InGaTe<sub>3</sub> (Cc), (010) surface, film thickness 6.4 Å; HSE; ionization energy: 5.78 eV